DFT results

r²SCAN+U+rVV10 run on Tl2VBr4 (Pbam) finished: electron m* (∥ c) = 0.28 mₑ, electron effective mass along a = 0.67 mₑ, effective electron mass in the b direction = 1.4 mₑ
r²SCAN+rVV10 run on monoclinic KLiSrBr4 (P2_1/m) finished: electron m* at 5° relative to the c axis = 0.35 mₑ, effective electron mass in the b direction = 0.36 mₑ, conduction-band effective mass 5° off the bc-plane normal = 0.43 mₑ
r²SCAN+rVV10 run on monoclinic Cs3LaPu2Te6 (C2/m) finished: electron effective mass along a = 16 mₑ, effective electron mass in the b direction = 24 mₑ
r²SCAN+rVV10 run on triclinic C12H8O3 (P-1) finished: electron mass 19° off the [1−11] direction = 0.85 mₑ, electron mass 18° off the [1−1−1] direction = 4.0 mₑ, electron mass 3° off the [110] direction = 11 mₑ
r²SCAN+rVV10 run on monoclinic Ge(BF4)2 (C2/m) finished: effective electron mass in the b direction = 1.6 mₑ, electron m* at 4° relative to the c axis = 1.9 mₑ, conduction-band effective mass 4° off the bc-plane normal = 4.2 mₑ
DFT-r2SCAN run on monoclinic NaBeH3 (P2_1/c) finished: effective electron mass at 2° to the a direction = 0.67 mₑ, effective electron mass in the b direction = 1.3 mₑ, electron m* at 2° relative to the a–b plane normal = 2.6 mₑ
DFT-r2SCAN run on LiNpSeS (R3m) finished: electron effective mass in the ab plane = 0.25 mₑ, electron m* (∥ c) = 0.62 mₑ
r²SCAN+U run on monoclinic HgCoV2O7 (C2) finished: electron mass 15° off the [101] direction = 1.1 mₑ, effective electron mass in the b direction = 1.2 mₑ, electron mass 7° off the [10−1] direction = 2.7 mₑ
r²SCAN+rVV10 run on monoclinic TlCeI4 (C2/m) finished: effective electron mass in the b direction = 8.0 mₑ
DFT-r2SCAN run on orthorhombic Rb7Au5O2 (Immm) finished: effective electron mass in the b direction = 0.25 mₑ, electron effective mass along a = 0.56 mₑ, electron m* (∥ c) = 0.60 mₑ
r²SCAN+rVV10 run on monoclinic C20H11NO2 (C2/c) finished: effective electron mass in the b direction = 3.5 mₑ, electron mass 8° off the [101] direction = 5.1 mₑ, [10−1]-direction electron mass = 12 mₑ
DFT-r2SCAN run on triclinic Ca2InS4 (P-1) finished: electron mass 5° off the [011] direction = 0.86 mₑ, conduction-band effective mass 3° off the bc-plane normal = 1.3 mₑ, electron mass 15° off the [01−1] direction = 4.9 mₑ
r²SCAN+rVV10 run on tetragonal Ag2HgSiSe4 (I-42m) finished: electron effective mass in the ab plane = 0.080 mₑ, electron m* (∥ c) = 0.13 mₑ
r²SCAN+U run on tetragonal Y2Cr2O7 (I4_1/a) finished: electron effective mass in the ab plane = 2.9 mₑ, electron m* (∥ c) = 5.2 mₑ
r²SCAN+U+rVV10 run on trigonal K3AgCo2Cl8 (P-3m1) finished: electron effective mass in the ab plane = 9.6 mₑ, electron m* (∥ c) = 12 mₑ
r²SCAN+rVV10 run on monoclinic C17H12O5 (P2_1) finished: electron mass 10° off the [10−1] direction = 6.9 mₑ, effective electron mass in the b direction = 11 mₑ, conduction-band effective mass 21° off the bc-plane normal = 16 mₑ
DFT-r2SCAN run on monoclinic Pr2(CN2)3 (C2/m) finished: out-of-plane (⊥ ab) electron effective mass m* = 0.33 mₑ, effective electron mass in the b direction = 2.3 mₑ, electron effective mass along a = 3.3 mₑ
r²SCAN+rVV10 run on trigonal W2MoSe4S2 (P3m1) finished: electron effective mass in the ab plane = 0.41 mₑ
DFT-r2SCAN run on K2Cd3F8 (C2/m) finished: effective electron mass in the b direction = 0.56 mₑ, electron m* (∥ c) = 0.57 mₑ, effective mass of electrons normal to the (100) plane = 0.74 mₑ
r²SCAN+rVV10 run on C5H3N3 (P212121) finished: effective electron mass in the b direction = 3.5 mₑ, electron effective mass along a = 5.0 mₑ, electron m* (∥ c) = 20 mₑ
DFT-r2SCAN run on monoclinic WO3 (P2_1/c) finished: electron m* (∥ c) = 0.26 mₑ, effective electron mass in the b direction = 0.34 mₑ
r²SCAN+U run on Na2CuFeO4 (P2/m) finished: electron effective mass along a = 0.84 mₑ, effective electron mass in the b direction = 1.1 mₑ
DFT-r2SCAN run on CsPaN2 (R-3m) finished: electron effective mass in the ab plane = 0.46 mₑ, electron m* (∥ c) = 1.4 mₑ
r²SCAN+rVV10 run on monoclinic Sr2HoPaBi4 (P2/m) finished: effective electron mass in the b direction = 1.9 mₑ, electron mass 4° off the [101] direction = 2.4 mₑ, electron mass 6° off the [10−1] direction = 12 mₑ